{"compound": "W2Mo3S10", "space_group": "Cm", "system": "sheet, 2 layers", "method": "HISS+SOC", "remark": "doubtful", "VBM depth below vacuum [eV]": 6.04}
{"compound": "CuF4Na2(010) slab", "space_group": "#14", "system": "4.6 Å slab", "method": "LDA", "VBM depth below vacuum [eV]": 5.70}
{"compound": "ordered HfS1.5Te0.5", "space_group": "#6", "system": "2D sheet, 1-layer-thick film", "method": "r2SCAN+D3(BJ)", "VBM depth below vacuum [eV]": 5.19}
{"compound": "Bi2In2Sb2Te9", "space_group": "#12", "system": "2D sheet, 1-layer-thick film", "method": "HSE06+D3(BJ)", "VBM depth below vacuum [eV]": 5.38}
{"compound": "ordered Cd0.5Hg0.5S(010) slab", "space_group": "#26", "system": "7.2 Å slab", "method": "r²SCAN", "VBM depth below vacuum [eV]": 6.05}
{"compound": "MgHfO3", "space_group": "R-3", "system": "(10-11) surface, 13.1 Å film", "method": "WC", "VBM depth below vacuum [eV]": 6.13}
{"compound": "barium metavanadate(010) slab", "space_group": "#14", "system": "5.3 Å slab", "method": "r²SCAN", "VBM depth below vacuum [eV]": 6.65}
{"compound": "zinc metasilicate(010) slab", "space_group": "#30", "system": "7.2 Å slab", "method": "HSE06", "VBM depth below vacuum [eV]": 7.70}
{"compound": "ordered AgTe0.5SSe0.5(010) slab", "space_group": "#36", "system": "4.2 Å slab", "method": "HISS", "VBM depth below vacuum [eV]": 5.96}
{"compound": "ordered Cd0.25Zn0.75S0.5Se0.5(010) slab", "space_group": "#8", "system": "5.9 Å slab", "method": "HSE06", "VBM depth below vacuum [eV]": 6.42}
{"compound": "ordered GeHf0.5Ti0.5O3(11-20) slab", "space_group": "#160", "system": "5.6 Å slab", "method": "HISS", "VBM depth below vacuum [eV]": 6.99}
{"compound": "Pb2S2SnTe(10-10) slab", "space_group": "#164", "system": "14.8 Å slab", "method": "HSE06", "VBM depth below vacuum [eV]": 5.32}
{"compound": "Pb6Se5Te", "space_group": "C2/m", "system": "(010) surface, 19.6 Å film", "method": "GAM", "VBM depth below vacuum [eV]": 4.36}
{"compound": "Al2SiS", "space_group": "I-42d", "system": "(110) surface, 15.7 Å film", "method": "GGA-PBEsol", "VBM depth below vacuum [eV]": 5.13}
{"compound": "SrCaSn", "space_group": "F-43m", "system": "(110) surface, 16.3 Å film", "method": "SCAN", "VBM depth below vacuum [eV]": 3.34}
{"compound": "Mo3S5Te", "space_group": "#8", "system": "2D sheet, 1-layer-thick film", "method": "HISS", "remark": "doubtful", "VBM depth below vacuum [eV]": 5.81}